DFT results

According to r2SCAN meta-GGA, substitutional gold adjacent to substitutional boron in diamond cubic elemental silicon (charge 0, Cs but nearly C3v symmetry, local vibrational mode: the 2nd highest of 2) (remark: the ground state's spin is unsure; another spin is lower in r2SCAN) has a KE(defect B)/KE(mode) of 0.76, a fraction of the mode's kinetic energy on a Si atom 2.06 Å from the defect's B atom of 0.13, a fraction of the mode's kinetic energy on a Si atom 2.05 Å from the defect's B atom (larger fraction of 2 such atoms) of 0.06, a kinetic energy fraction of the mode localized on the smaller contributor of the 2 Si neighbors at 2.05 Å from the defect B of 0.04 and an angle between ⟨111⟩ and the displacement of the defect B atom of 22 degrees.
According to r2SCAN meta-GGA, S on O's site next to interstitial H in wurtzite ZnO [P63mc] (charge +1, Cs symmetry, local vibrational mode: the highest of 4 found about its light atoms, mainly a stretch of O-H) (remark: further local modes may be missing) has a KE(defect H)/KE(mode) of 0.94, a fraction of the mode's kinetic energy on one O atom 0.98 Å from the defect H atom of 0.06 and an angle of the mode eigenvector to the crystallographic c axis at the defect's hydrogen atom of 14 degrees.
According to r2SCAN meta-GGA, silicon on the hafnium site adjacent to an interstitial hydrogen atom in HfZrO4 (hafnium zirconate) [Pc] (polar orthorhombic phase, Hf and Zr in alternate (001) planes, charge -1, C1 symmetry, local vibrational mode: the 3rd highest of 6, a bend or wag of H across its bond to Si) has a KE(defect H)/KE(mode) of 0.52, a fraction of the mode's kinetic energy on one O atom 1.64 Å from the defect Si atom of 0.35, a KE(defect Si)/KE(mode) of 0.08 and a fraction of the mode's kinetic energy on one O atom 1.66 Å from the defect Si atom of 0.02.
At the r2SCAN meta-GGA level, a nitrogen antisite on the gallium site in wurtzite gallium(III) nitride [P6_3mc] (charge +2, Cs symmetry, local vibrational mode: the 4th highest of 7, mostly of atoms other than the defect's N, in a phonon gap) shows a mode KE fraction on an N neighbour at 1.41 Å from the defect N (higher value of 2 such neighbours) of 0.32, a kinetic energy distribution (KED) fraction of the mode for N at 1.41 Å from the defect N (lower-share atom of 2) of 0.31, a fraction of the mode's kinetic energy on one N atom 1.30 Å from the defect N atom of 0.27 and a KE(defect N)/KE(mode) of 0.02.
At the r2SCAN meta-GGA level, hafnium on the silicon site adjacent to magnesium on the silicon site in beta-trisilicon tetranitride (charge 0, C1 symmetry, local vibrational mode: the 3rd highest of 4, mostly of atoms other than the defect's Mg, in a phonon gap) shows a fraction of the mode's kinetic energy on one N atom 1.92 Å from the defect Mg atom of 0.64, a KE(defect Mg)/KE(mode) of 0.07, a fraction of the mode's kinetic energy on a nearby Si atom of 0.06, a fraction of the mode's kinetic energy on a nearby Hf atom of 0.04 and a fraction of the mode's kinetic energy on a nearby N atom of 0.03.
At the r2SCAN meta-GGA level, C on Si's site next to a vacancy of Si in 4H-SiC [P63mc] (4H polytype, charge -1, Cs symmetry, local vibrational mode: the highest of 3, mostly of atoms other than the defect's C, in a phonon gap) (remark: the ground state's spin is unsure) shows a kinetic-energy fraction of the mode carried by the higher-contributing of 2 C atoms 1.68 Å from the defect's C of 0.36, a fractional contribution to the mode kinetic energy from the lesser contributor of 2 carbon atoms 1.68 Å from the defect's carbon of 0.18, a fraction of the mode's kinetic energy on a nearby C atom of 0.06, a proportion of the vibrational mode's kinetic energy localised on one carbon atom 1.71 Å from the defect's carbon of 0.05 and a KE(defect C)/KE(mode) of 0.04.
According to r2SCAN meta-GGA, carbon on the silicon site adjacent to zirconium on the silicon site in low quartz (silicon dioxide) (charge 0, C1 symmetry, local vibrational mode: the 2nd highest of 5, mainly a stretch of O-C, in a phonon gap) (remark: the structure may be metastable in r2SCAN) has a KE(defect C)/KE(mode) of 0.38, a normalised kinetic energy distribution (KED) weight of the O atom contributing more to the mode out of 2 nearby of 0.16, a fraction of the mode's kinetic energy on one O atom 1.39 Å from the defect C atom of 0.10, a fraction of the mode's kinetic energy on a nearby O atom (smaller contribution of 2 such atoms) of 0.09 and an angle of the mode eigenvector to the crystallographic c axis at the defect's carbon atom of 79 degrees.
At the r2SCAN meta-GGA level, carbon on the aluminum site adjacent to a native oxygen interstitial in alpha-aluminium oxide [R-3c] (charge +2, C1 symmetry, local vibrational mode: the 4th highest of 5) shows a KE(defect O)/KE(mode) of 0.35, a fraction of the mode's kinetic energy on one O atom 1.43 Å from the defect O atom of 0.25, a KE(defect C)/KE(mode) of 0.14, a KE(O)/KE(mode) for O at 1.40 Å from defect C (higher ratio of 2 such atoms) of 0.09, a fraction of the mode's kinetic energy on one O atom 1.37 Å from the defect C atom of 0.08 and a fraction of the mode's kinetic energy on an O atom 1.40 Å from the defect's C (smaller fraction of 2 such atoms) of 0.05.